Simulation summary

Formula; Space group; Functional; Result
FeLuC2; P4/nmm, no. 129; GGA-PBEsol; "stiffness matrix element C13 122.7 GPa; stiffness matrix element C33 396.7 GPa; stiffness matrix element C44 72.73 GPa; largest single-site spin moment (m_max) 0.808 μB; isotropic Poisson ratio (VRH) 0.288; aggregate compressional wave velocity VP 5.847 km/s"
MgCa2O3; P-3m1, no. 164; PBEsol+D3(BJ); "stiffness matrix element C13 71.58 GPa; stiffness matrix element C33 262.3 GPa; stiffness matrix element C44 99.77 GPa; isotropic Poisson ratio (VRH) 0.219; aggregate compressional wave velocity VP 8.464 km/s; transverse acoustic velocity vT in polycrystalline form 5.079 km/s"
MnScC2; P4/nmm, no. 129; GGA-PBEsol; "stiffness matrix element C13 110.1 GPa; stiffness matrix element C33 465.2 GPa; stiffness matrix element C44 65.22 GPa; largest single-site spin moment (m_max) 0.989 μB; isotropic Poisson ratio (VRH) 0.308; aggregate compressional wave velocity VP 7.959 km/s"
GaCo2Ir2Mn2Si; P-4m2, no. 115; GGA-PBEsol; "stiffness matrix element C13 212.8 GPa; stiffness matrix element C33 298.4 GPa; stiffness matrix element C44 132.4 GPa; largest single-site spin moment (m_max) 3.263 μB; isotropic Poisson ratio (VRH) 0.339; aggregate compressional wave velocity VP 5.487 km/s"